Computed values

Formula, Symmetry, Case, Method, Remark, Result
SnMo6S8, R-3, r2SCAN structure, r2SCAN + Boltzmann transport with a constant mean free path, "this method missed its lab check; the mean Hall coefficient's sign depends on the scattering that is assumed; the bands' parts of the mean Hall coefficient nearly cancel, so unequal scattering could change even its sign", "ordinary R_H (B ∥ a, B → 0, 295 K) 0.058 ×10⁻¹⁰ m³/C; ordinary Hall resistivity per unit field ρ_H/B at 295 K for weak B along c (negative for electron-like conduction) 3.29 ×10⁻¹⁰ m³/C; ordinary Hall coefficient R_0 in the weak-field limit at 295 K, averaged over directions (negative for electron-like carriers) 1.13 ×10⁻¹⁰ m³/C"
interstitial nitrogen in an m-ZrO2(010) stack contacted on both sides by TiN(001) electrodes, -, "interface #1, 2.0 Å from the electrode's outermost atomic layer, 9.2×10¹³/cm²", LAK, one site in one model; the defect moves or rebonds away from this site, ΔN_Bader of the electrode due to the defect (positive for electrons gained) -1.15; Bader charge of the N atom -1.69 e
Al on Hf's site in a stack of amorphous HfO2 between W(110) electrodes with 6.2 more O per nm², -, "3.1 Å from the electrode's outer plane at interface 1, in the amorphous HfO2, at a site bonded to 7 O, 8.8×10¹³ per cm²", PBEsol, one site in one model; includes a wider rearrangement of the stack; not checked against measurements, "defect formation energy, Fermi level at that of the electrode, fcc Al and hcp Hf references 1.22 eV"
the reaction Ni(iPr-dad)* → Ni(CH3CH(CH3)NCHCHNC(CH3)CH3)* + H* on Ni(111), -, "iPr-dad: 1,4-diisopropyl-1,4-diazabutadiene", RPBE//rev-vdW-DF2, this method puts whole depositions too far uphill, ΔE of reaction with adsorbates at infinite separation 0.08 eV
amorphous oxide of In and Zn in the atomic ratio 1:3, -, "O atom (bonded to 2 In and 2 Zn; 3.21 Å from the defect) at an O vacancy holding one H (charge +1; as H on metal; the missing O was bonded to 4 Zn; nearest metals Zn at 1.7 Å, Zn at 2.0 Å, Zn at 2.4 Å, Zn at 2.6 Å and Zn at 3.4 Å)", LAK on r2SCAN geometries, such values missed their lab check; a learned potential made the glass; includes a lasting rearrangement of the glass, nuclear quadrupole coupling constant C_Q of ¹⁷O 1.80 MHz
gaseous Rh(EtCp)(C2H4)2, -, name: (ethylcyclopentadienyl)bis(ethylene)rhodium, r2SCAN-D4//ωB97X-D3(BJ), not checked against measurements, IP_vert 7.09 eV; ionization energy (adiabatic) 6.67 eV
"iPrOH adsorbed on W(110), with half a layer of O in threefold hollows (2×1)", -, "coverage 0.88 per nm², intact", vdW-DF2, not checked against measurements, adsorbate binding energy E_b (more negative = stronger binding) -0.82 eV
the reaction Al(N(CH3)2)* + H* → Al* + HN(CH3)2* on Al/Ni-terminated NiAl(110), -, -, rev-vdW-DF2, "the saddle is only one stage's, and another may be higher; DFT didn't follow the whole path", "length of the breaking Al-N bond in the transition state 1.96 Å; N-H separation at the saddle point for the nascent bond 1.50 Å; ν‡ (magnitude of the imaginary frequency, fixed slab) 1345 cm-1; net Bader charge of the adsorbate at the transition state 0.70 e; zero-point energy contribution to the forward activation barrier -0.04 eV"